Calculated properties

We ran r2SCAN on Nb7TiZr8C16 (space group P-1, No. 2) and found that its cell volume per atom is 12.0 Å³ per atom.
We ran r2SCAN+rVV10 on Cu2InAlSe2S2 (space group P1) and found that its net spin moment is 0.00 μB/atom.
When AlYGeO5 (space group Pbam, No. 55) is calculated with G0W0 with the Bethe-Salpeter equation (from r2SCAN), the theoretical optical energy gap from BSE on top of G0W0 is 6.59 eV, the lowest zero-momentum exciton energy E_X (G0W0/BSE) is 6.63 eV and the theoretical exciton binding energy included in the optical gap is 0.40 eV.
When NbRuO4 (space group I4_1md, No. 109) is calculated with r2SCAN, with faces that a learned potential relaxed and DFT didn't, the E_f (5 nm NP, from slabs relaxed by MLIP, not DFT) is -1.975 eV/atom.
We ran r2SCAN+rVV10 on Bi2GeSe4 (space group R3m, No. 160) and found that its net spin moment is 0.00 μB/atom.
We ran r2SCAN+rVV10 on the (010) surface of TeS4O14 (space group P21/c) and found that its surface energy σ is 0.24 J/m^2.
When Fe2Co3Ge (space group P-3m1) is calculated with r2SCAN, the cell volume per atom is 11.6 Å³ per atom.
When InSb3S6 (space group Cmc2_1, No. 36) is calculated with r2SCAN with spin-orbit coupling, the energy gap from the r2SCAN meta-GGA with spin-orbit interaction is 1.51 eV.
When the (10-11) surface of TiS (space group P-6m2) is calculated with the study of adsorption in HSE06+D4 (starting from r2SCAN's structures), the adsorption energy E_ads of OH calculated using HSE06 with the D4 dispersion correction is -2.75 eV, the HSE06+D4 adsorption energy of chlorine is -3.21 eV and the HSE06-D4 adsorption energy of Cl relative to that of OH is -0.46 eV.
When V on B's site in chalcopyrite CuBSe2 (space group I-42d) is calculated with the study of a defect (r2SCAN, against HSE06's band edges), the formation energy of the defect with the Fermi level at mid-gap, under growth conditions that favour it is 1.72 eV.
When tetraarsenic triselenide (space group Pnma, No. 62) is calculated with r2SCAN+rVV10, the net spin moment is 0.00 μB/atom.
When BeNb (space group Cmcm, No. 63) is calculated with r2SCAN, the formation enthalpy is -0.15 eV/atom.
When MoSc2O6 (space group P4_2/mnm, No. 136) is calculated with r2SCANh, the cell volume per atom is 11.6 Å³ per atom.
We ran r2SCAN on the (22-1) surface of LaAg(CO3)2 (space group C2/c) and found that its valence band maximum below the vacuum level is 6.08 eV.
When interstitial B in Ti2AlN (space group P63/mmc) is calculated with r2SCAN, the binding energy of a single interstitial B atom is -0.89 eV, the relaxation volume of one B interstitial is 0.0 Å³ and the change in total cell magnetisation on addition of one boron atom is 0.00 Bohr magnetons.
We ran r2SCAN on the (110) facet of Re2TaTi (space group Fm-3m, No. 225) and found that its r²SCAN adsorption energy of O is -2.265 eV.
When rock-salt BaO (space group Fm-3m) is calculated with derived from r2SCAN, and from the RPA on the lowest face (on RPBE's orbitals, with r2SCAN's relaxation), the RPA-based ideal brittle fracture toughness K_G is 0.297 MPa √m.
When the (010) facet of CdMgTe2 (space group Pmn2_1, No. 31) is calculated with DD-RSH-CAM, as a correction to r2SCAN+rVV10, the depth of the DD-RSH-CAM conduction band minimum below the vacuum level is 3.47 eV and the DD-RSH-CAM ionization energy (IE) of the lowest-energy facet is 6.36 eV.
When the (0001) facet of Ru5W (space group P-62m, No. 189) is calculated with r2SCAN, the surface energy σ is 2.72 J/m^2.
When cadmium cobaltite spinel is calculated with r2SCAN+rVV10, the elongation of the Wulff polyhedron is 1, the Wulff shape flatness is 1, the mean specific surface energy of the Wulff polyhedron is 1.947 J/m^2, the energy of formation of a 5 nm nanocrystal is -1.206 eV/atom and the sphericity of the Wulff shape is 0.95.
We ran r2SCAN on CaLaScSi2 (space group P4/mbm) and found that its crystallographic density D_x is 3.75 g/cm³, its energy above the lowest-energy combination of other phases is 100 meV/atom, its cohesive energy of the solid is 4.53 eV/atom and its Fermi-level density of states is 0.23 per eV per atom.
We ran r2SCAN+rVV10 on Zn4La3Si4 (space group Immm, No. 71) and found that its rigidity modulus is 63 GPa and its elastic modulus is 153 GPa.
We ran a search for hops corrected in HSE06 (with a learned potential, which alone relaxed some or all structures) on V5Tl3O14 (space group P31m, No. 157) (remark: here with no correction for the supercell's size) and found that its lowest barrier to long-range interstitial Cu migration with the HSE06 hybrid functional is 0.682 eV.
When the Cu_i defect in Cd5HgO6 (space group C2/m, No. 12) is calculated with r2SCAN, the binding energy of a single interstitial Cu atom is -1.61 eV, the relaxation volume of one Cu interstitial is 20.4 Å³ and the change in total cell magnetisation on addition of one copper atom is 0.00 Bohr magnetons.